DFT results

crystal  space group  system  theory  remark  electron affinity (EA) [eV]
LaYO2Te  I4mm, #107  (100) slab, 8.0 Å thick layer  PBEsol  -  1.4
CaSn2Te3  Immm, #71  (001) slab, 13.4 Å thick layer  HSE03  -  4.5
K2TlBr3  Immm  (100) surface, 9.3 Å film  PBEsol  -  1.6
Ag2PdF4  P21/c  (010) surface, 4.4 Å film  HSE06  -  4.8
ScInSnF6  P3, #143  2D sheet, 1 monolayer  r²SCAN+rVV10  doubtful  3.1
orthorhombic perovskite SrSnO3  Pnma, #62  (001) slab, 8.6 Å thick layer  HSE06  -  4.1
BeP2  P2_1/c, #14  (100) slab, 7.9 Å thick layer  PBEsol  -  4.1
NaC  Immm, #71  (010) slab, 13.5 Å thick layer  HLE17  -  2.1
MgZrTiO5  C2/m  (001) surface, 10.2 Å film  WC  -  3.8
CdHgAsBr  Pmma  sheet, 1 layer  rVV10  -  4.6
In3Al2P5  Cm, #8  (010) slab, 6.1 Å thick layer  r2SCAN  -  4.7
Li6AsSb  P-6m2, #187  (11-20) slab, 11.2 Å thick layer  r2SCAN  -  3.2
SnGeSeTe  Cc  (010) surface, 4.2 Å film  PBEsol  -  4.0
Cs2NaScH6  Fm-3m, #225  (110) slab, 6.3 Å thick layer  HSE06  -  1.2
B2PSb  R3m, #160  (11-20) slab, 6.9 Å thick layer  HSE06  -  4.5
ThRhSb  F-43m  (110) surface, 7.0 Å film  HSEsol  -  3.3
MgAg2SiSSe3  Cm  (010) surface, 16.2 Å film  HSE06  -  4.0
InSb3S6  Cmc2_1, #36  2D sheet, 2-layer stack  sX-LDA  -  4.6
laurionite-type BaHOCl  -  (010) slab, 11.9 Å thick layer  r²SCAN+rVV10  -  0.8
MgCuP  P6_3mc, #186  (11-20) slab, 11.8 Å thick layer  rev-vdW-DF2  -  3.3
B4CO4  -  (110) film, about 12 Å thick (on the ordered crystal's own axes)  HSE06  -  2.3
Cd2OSe  I-42d, #122  (110) slab, 7.9 Å thick layer  LDA  -  5.0
tetragonal TlS  I4/mcm, #140  (101) slab, 7.7 Å thick layer  r2SCAN  -  3.7
Rb2PdH4  P42/mnm  (100) surface, 11.6 Å film  HSE06  -  1.1